{"compound": "Al8PAs3Sb4", "space_group": "Pm", "system": "Zn replacing Al (Zn_Al) (site 7 of 8), 1 in 16", "method": "r²SCAN", "a [Å]": 7.300, "lattice constant b [Å]": 4.081, "c-axis lattice parameter [Å]": 13.70, "mean dopant-site bond length (CN = 4) [Å]": 2.556, "per-atom volume change ΔV/V_0 [%]": -0.591}
{"compound": "Cr2Mn(0001) surface", "space_group": "P-3m1", "system": "12.2 Å film", "method": "MACE-MPA-0 (machine-learned potential)", "E_surf [J m⁻²]": 3.44}
{"compound": "Ga6N2P3As", "space_group": "P3m1", "system": "neutral vacancy on the N sublattice (V_N) (site 1 of 2), 36-atom cell, from the pure elements", "method": "r2SCAN+D3(BJ)-ATM", "defect formation energy [eV]": 1.63}
{"compound": "Pt5Zn2Al", "space_group": "Pbam", "method": "r2SCAN+SOC", "remark": "doubtful: it includes the strain energy of another functional's geometry", "ΔE_f [eV atom⁻¹]": -0.63}
{"compound": "Ta5VMo4(110) surface", "space_group": "P4/mmm", "system": "6.8 Å film", "method": "r²SCAN", "work function φ [eV]": 4.80}
{"compound": "VRh2Ga", "space_group": "P4/mmm", "method": "rev-vdW-DF2", "near-Fermi-level density of states (DOS, window half-width ≈ 0.4 eV) [states/eV per atom]": 0.669}
{"compound": "Nb6WPd", "space_group": "I4/mmm", "system": "Ti replacing Nb (Ti_Nb) (next to 12 Nb, 1 Pd and 1 W), 1 in 24", "method": "r²SCAN", "a [Å]": 4.599, "c-axis lattice parameter [Å]": 13.09, "mean dopant-site bond length (CN = 14) [Å]": 3.018, "per-atom volume change ΔV/V_0 [%]": -0.258}
{"compound": "ScInGaAlO6", "space_group": "R3", "method": "HSE06", "ΔE_f [eV atom⁻¹]": -2.54}
{"compound": "In3Al2Sb5", "space_group": "Imm2", "system": "(100) surface, 9.0 Å film", "method": "r²SCAN", "ionization energy [eV]": 4.93}
{"compound": "CaTaN2(10-10) surface", "space_group": "R-3m", "system": "5.4 Å film", "method": "LDA", "work function φ [eV]": 3.90}
{"compound": "FeCo4Pd6Cu", "space_group": "Pmm2", "method": "MACE-MPA-0 (machine-learned potential)", "ΔE_f [eV atom⁻¹]": 0.02}
{"compound": "BaRh6Ge4", "space_group": "P-6m2", "system": "neutral vacancy on the Rh sublattice (V_Rh) (5-fold site), 33-atom cell", "method": "TM", "near-Fermi-level density of states (DOS, window half-width ≈ 0.4 eV) [states/eV per atom]": 0.421}
{"compound": "CoNiCu2", "space_group": "P-6m2", "method": "LDA", "remark": "doubtful: it includes the strain energy of another functional's geometry", "ΔE_f [eV atom⁻¹]": 0.12}
{"compound": "Co5Ag3", "space_group": "Imm2", "method": "SevenNet-0 (machine-learned potential)", "mean atomic volume [Å^3/atom]": 13.7}
{"compound": "Y6P3TeSe2", "space_group": "P-1", "method": "HSE06", "near-Fermi-level density of states (DOS, window half-width ≈ 0.4 eV) [states/eV per atom]": 0.279}
{"compound": "GaAl5PAs5", "space_group": "Pmm2", "system": "neutral Al antisite on the As site (Al_As) (site 5 of 5), 24-atom cell, from the pure elements", "method": "PET-OMat-S (machine-learned potential)", "defect formation energy [eV]": 3.38}
{"compound": "Na2CdSiSe4(100) surface", "space_group": "I-4", "system": "6.7 Å film", "method": "HSEsol", "calculated energy gap [eV]": 2.87}
{"compound": "InAl2As3(110) surface", "space_group": "Cmc21", "system": "12.3 Å film", "method": "HSE06", "calculated smallest valence-to-conduction band gap at the same k-point [eV]": 2.306}
{"compound": "Mg3La3Ir2Au", "space_group": "P-62m", "system": "(10-10) surface, 13.1 Å film", "method": "PBEsol", "E_surf [J m⁻²]": 1.00}
{"compound": "SrAg2InGa", "space_group": "Imm2", "system": "neutral Ag-on-In antisite, 25-atom cell", "method": "HSEsol", "near-Fermi-level density of states (DOS, window half-width ≈ 0.4 eV) [states/eV per atom]": 0.401}
{"compound": "Hf2Se", "system": "(0001) slab, about 12 Å thick, with Zr for the outermost Hf", "method": "LDA", "work function φ [eV]": 4.42}
{"compound": "Ga4SeS3", "space_group": "P-6m2", "system": "Zn replacing Ga (Zn_Ga) (site 4 of 4), 1 in 24", "method": "DD-RSH-CAM", "calculated widest gap in the density of states around E_F [eV]": 1.541, "calculated energy gap between occupied and unoccupied states [eV]": 0.000}
{"compound": "NaNiO2(010) surface", "space_group": "P21/c", "system": "9.0 Å film", "method": "r2SCAN+rVV10", "maximum local spin moment [μ_B]": 1.455}
{"compound": "BeHg2Te3", "space_group": "Cmc21", "method": "HSE06", "calculated energy gap [eV]": 1.19}